Simulation summary

Formula, Case, Method, Remark, Result
"initially bare amorphous InGaZnO₄, then with 1.7 HF per nm² added", "recoil ejection of F from the surface, single recoil event of 6.48 eV, F knocked outward at 0° to the surface normal, starting 0.36 Å below the highest atom, 1 F-Ga bond to the substrate, 1.16 nm² supercell at 0 K", r²SCAN molecular dynamics, a learned potential made the glass, kinetic energy of the fluorine atom's motion normal to the surface at 6.85 fs into the trajectory 5.34 eV; kinetic energy of the fluorine atom's motion normal to the surface at 14.69 fs into the trajectory 3.77 eV; kinetic energy of the fluorine atom's motion normal to the surface at 23.61 fs into the trajectory 2.60 eV; kinetic energy of the fluorine atom's motion normal to the surface at 34.11 fs into the trajectory 1.86 eV; kinetic energy of the fluorine atom's motion normal to the surface at 46.11 fs into the trajectory 1.44 eV; kinetic energy of the fluorine atom's motion normal to the surface at 59.61 fs into the trajectory 1.18 eV
F-modified Al(110) (13.3 F nm⁻² added to the bare surface), "recoil ejection of F from the surface, outermost F atom with 1 F-Al bond to the surface, 9.392 eV recoil along the outward surface normal, 0.90 nm² cell, 0 K, single trajectory", r²SCAN molecular dynamics, -, kinetic energy of the fluorine atom's motion normal to the surface at 5.65 fs into the trajectory 8.03 eV; kinetic energy of the fluorine atom's motion normal to the surface at 11.98 fs into the trajectory 5.90 eV; kinetic energy of the fluorine atom's motion normal to the surface at 18.04 fs into the trajectory 4.33 eV; kinetic energy of the fluorine atom's motion normal to the surface at 26.5 fs into the trajectory 3.01 eV; kinetic energy of the fluorine atom's motion normal to the surface at 36.17 fs into the trajectory 2.29 eV; kinetic energy of the fluorine atom's motion normal to the surface at 48.54 fs into the trajectory 1.92 eV